{"compound": "MgCu2Zn3", "space_group": "Cmcm", "method": "r2SCAN", "shortest Cu–Zn distance [Å]": 2.47, "shortest Mg–Cu distance [Å]": 2.72}
{"compound": "CaIr2Zn9", "space_group": "I41/amd", "method": "r2SCAN", "volume-normalized absorption cross section of a small nanosphere in water (400–700 nm) [μm²/μm³]": 16, "volume-normalized absorption cross section of a small nanosphere in water (700–1350 nm) [μm²/μm³]": 4.3}
{"compound": "Ag6SiO8Se", "space_group": "I4_1/amd, #141", "method": "r2SCAN", "Im ε_inter at ħω = 0.5 eV": 0.01, "Im ε_inter at ħω = 0.75 eV": 0.09, "Im ε_inter at ħω = 1 eV": 0.16, "Im ε_inter at ħω = 1.25 eV": 0.64, "Im ε_inter at ħω = 1.5 eV": 1.4, "Im ε_inter at ħω = 2 eV": 0.79}
{"compound": "NpTi2O6", "space_group": "C2/m", "system": "237Np Mössbauer spectrum", "method": "r2SCAN", "isomer shift (IS) at the Np site relative to NpAl2 [mm/s]": -5}
{"compound": "LiGdC2N4", "space_group": "P2_1/m, #11", "method": "r2SCAN", "Gd quadrupolar coupling magnitude [MHz]": 387, "highest-frequency Gd NQR line [MHz]": 199}
{"compound": "Ag5IrLa6", "space_group": "Cmmm, #65", "method": "r2SCAN", "avg. Bader vol. (La) [Å³]": 23.9, "avg. Bader vol. (Ir) [Å³]": 31.8, "avg. Bader vol. (Ag) [Å³]": 29.3}
{"compound": "Fr2CrS2", "space_group": "Ibam", "method": "r2SCAN with spin–orbit coupling", "magnetocrystalline anisotropy K [MJ/m³]": 0.36, "magnetic anisotropy energy (MAE) [meV per magnetic atom]": 0.38}
{"compound": "Sn2FeLa6S14", "space_group": "P3, #143", "method": "r2SCAN", "effective mass of conduction electrons within the a–b plane [m_0]": 36, "electron effective mass me* along the c direction [m_0]": 4.2}
{"compound": "Y5Sn3P", "space_group": "P63/mcm", "method": "r2SCAN", "Im ε_inter at ħω = 3 eV": 10, "Im ε_inter at ħω = 5 eV": 8.8}
{"compound": "PtNi3Y2Si4", "space_group": "P-4m2, #115", "method": "r2SCAN", "N(EF) including spin-orbit coupling [per eV per atom]": 0.40, "atomization energy per atom with SOC [eV/atom]": 5.51}
{"compound": "FeYSi", "space_group": "Pnma, #62", "method": "r2SCAN", "cell volume per atom [Å³/atom]": 18.0}
{"compound": "NiCo3Fe2", "space_group": "Cmmm, #65", "method": "r2SCAN", "theoretical band gap [eV]": 0.00}
{"compound": "EuNaFr2Br6", "space_group": "Fm-3m, #225", "method": "HSE06", "theoretical band gap [eV]": 1.59}
{"compound": "AgPtPd2", "space_group": "R-3m, #166", "method": "r2SCAN", "size of the spin moment per palladium atom with spin-orbit interaction included [μ_B]": 0.15, "size of the spin moment per platinum atom with spin-orbit interaction included [μ_B]": 0.17, "net spin magnetic moment including spin–orbit interaction [μB per formula unit]": 0.45}
{"compound": "Pt2IrBa6", "space_group": "R-3, #148", "method": "r2SCAN", "Im ε_inter at ħω = 0.5 eV": 35, "Im ε_inter at ħω = 0.75 eV": 19, "Im ε_inter at ħω = 1 eV": 17, "Im ε_inter at ħω = 1.25 eV": 9.8, "Im ε_inter at ħω = 1.5 eV": 12, "Im ε_inter at ħω = 2 eV": 9.2}
{"compound": "ZrSc3Cs3Te8", "space_group": "R-3m, #166", "method": "r2SCAN+rVV10", "avg. Bader vol. (Cs) [Å³]": 38.8, "avg. Bader vol. (Sc) [Å³]": 11.9, "avg. Bader vol. (Zr) [Å³]": 15.4, "avg. Bader vol. (Te) [Å³]": 45.8}
{"compound": "Ga2PdIrLa", "space_group": "P4/nmm, #129", "method": "r2SCAN", "volume-normalized absorption cross section of a small nanosphere in water (400–700 nm) [μm²/μm³]": 19, "volume-normalized absorption cross section of a small nanosphere in water (700–1350 nm) [μm²/μm³]": 6.2}
{"compound": "ZnSr2F6", "space_group": "P2_1/c, #14", "method": "r2SCAN shifted to the HSE06 gap", "energy at which direct absorption first reaches 1 per micrometre [eV]": 9.00, "theoretical energy difference ΔE (absorption onset minus band gap) [eV]": 1.22, "energy at which direct absorption first reaches 10 per micrometre [eV]": 9.43, "α at 589 nm (direct transitions only) [per μm]": 0.00, "ideal solar cell efficiency η (thickness L = 0.5 μm, direct absorption) [%]": 0.0}
{"compound": "InHgCl", "space_group": "I4/mmm, #139", "method": "r2SCAN+rVV10", "shortest In–Cl distance [Å]": 2.83, "Hg–Hg nearest-neighbor distance [Å]": 3.04}
{"compound": "CuBa2O2I2", "space_group": "I4/mmm, #139", "method": "r2SCAN+rVV10", "in-plane (ab) hole effective mass [m_0]": 0.88, "hole effective mass along c [m_0]": 1.9}
{"compound": "Ge3As2Te6", "space_group": "R3m, #160", "method": "r2SCAN+rVV10", "plasma energy [eV]": 1.33, "RMS Fermi velocity [×10⁵ m/s]": 4.92, "product of resistivity and mean free path [×10⁻¹⁶ Ω m²]": 145, "minimum plasma energy ħω_p [eV]": 0.86, "ħω_p (max) [eV]": 1.52, "ρ0λ along the best axis [×10⁻¹⁶ Ω m²]": 114}
{"compound": "In3PbK3Br8", "space_group": "R-3m, #166", "method": "r2SCAN+rVV10", "potassium electric field gradient (Vzz) [×10²¹ V/m²]": 0.56, "quadrupole asymmetry parameter for potassium": 0.55, "K quadrupolar coupling magnitude [MHz]": 0.813, "highest-frequency K NQR line [MHz]": 0.426, "lead electric field gradient (Vzz) [×10²¹ V/m²]": -1.20, "quadrupole asymmetry parameter for lead": 0.00}
{"compound": "Ca3Ni4Si2", "space_group": "C2/m", "method": "r2SCAN", "Im ε_inter at ħω = 0.5 eV": 22, "Im ε_inter at ħω = 0.75 eV": 40, "Im ε_inter at ħω = 1 eV": 26, "Im ε_inter at ħω = 1.25 eV": 19, "Im ε_inter at ħω = 1.5 eV": 14, "Im ε_inter at ħω = 2 eV": 12}
{"compound": "ZnAuNb3", "space_group": "P2_13, #198", "method": "r2SCAN", "cell volume per atom [Å³/atom]": 16.9}